- Al, neutral interstitial nitrogen, 36-atom supercell: DFT (PBEsol) largest displacement of a host atom 0.122 Å
- In5GaN6 (space group P3m1, no. 156), neutral gallium self-interstitial, 36-atom supercell: DFT (PBEsol) largest displacement of a host atom 1.312 Å
- Pb3CdTe4 (space group R-3m, no. 166), neutral tellurium self-interstitial, 32-atom supercell: DFT (PBEsol) largest displacement of a host atom 1.409 Å
- CuAu-type In0.5Ga0.5As, neutral interstitial lithium, 32-atom supercell: DFT (PBE) largest displacement of a host atom 0.060 Å
- Hg2ZnTe3 (space group C2, no. 5), neutral interstitial oxygen, 24-atom supercell: r2SCAN meta-GGA largest displacement of a host atom 0.397 Å
- pyrite-type SiP2 (space group Pa-3, no. 205), neutral interstitial boron, 24-atom supercell: r2SCAN meta-GGA largest displacement of a host atom 0.792 Å
- alpha-NaFeO2-type SrHfN2, neutral strontium self-interstitial, 28-atom supercell: DFT (PBEsol) largest displacement of a host atom 0.519 Å
- ordered SnS1.25Se0.75 (space group Cm, no. 8), neutral tin self-interstitial, 24-atom supercell: DFT (PBEsol) largest displacement of a host atom 0.319 Å
- ordered Zr0.75Hf0.25O2 (space group Pmm2, no. 25), neutral oxygen-site vacancy (site 3 of 6), 24-atom supercell: r2SCAN meta-GGA largest displacement of a host atom 0.091 Å
- ordered Ga0.5Al0.5P (space group P3m1, no. 156), neutral interstitial hydrogen, 36-atom supercell: DFT (PBEsol) largest displacement of a host atom 0.496 Å
- M'-YTaO4, neutral interstitial lithium, 24-atom supercell: DFT (PBEsol) largest displacement of a host atom 0.196 Å
- BaCuB2O5 (space group C2, no. 5), neutral oxygen self-interstitial, 27-atom supercell: DFT (PBE) largest displacement of a host atom 0.559 Å
- TiSnS3Se (space group P3m1, no. 156), neutral sulfur self-interstitial, 24-atom supercell: PBE+D3(BJ) largest displacement of a host atom 0.330 Å
- SnPt2S3Se3 (space group P3m1, no. 156), neutral tin self-interstitial, 36-atom supercell: r2SCAN+D3(BJ) largest displacement of a host atom 0.412 Å
- t-Se, neutral interstitial hydrogen, 27-atom supercell: PBE+D3(BJ) largest displacement of a host atom 0.294 Å
- rock-salt PbSe, neutral interstitial lithium, 32-atom supercell: DFT (PBEsol) largest displacement of a host atom 0.300 Å
- body-centered cubic Rb, neutral interstitial oxygen, 32-atom supercell: DFT (PBEsol) largest displacement of a host atom 1.154 Å
- ordered Si1.5Ge0.5C (space group Pmm2, no. 25), neutral silicon-site vacancy (site 3 of 4), 24-atom supercell: DFT (PBE) largest displacement of a host atom 0.406 Å
- wurtzite AlAs (space group P63mc), neutral Cu interstitial, 36-atom cell: DFT (PBE) largest displacement of a host atom 0.057 Å
- BeZnO2 (space group P3m1, no. 156), neutral oxygen-site vacancy (next to 1 Be), 36-atom supercell: DFT (PBE) largest displacement of a host atom 0.314 Å
- ordered MoS1.5Te0.5 (space group P3m1, no. 156), neutral interstitial copper, 24-atom supercell: PBE+D3(BJ) largest displacement of a host atom 0.232 Å
- AgFeMo2O8 (space group P2), neutral Cu interstitial, 24-atom cell: DFT (PBE) (remark: not the ground state) largest displacement of a host atom 0.333 Å
- CuAlTe2 (space group R-3m, no. 166), neutral interstitial hydrogen, 28-atom supercell: DFT (PBEsol) largest displacement of a host atom 0.399 Å
- rock-salt MgS (space group Fm-3m), neutral O interstitial, 32-atom cell: r2SCAN meta-GGA largest displacement of a host atom 0.648 Å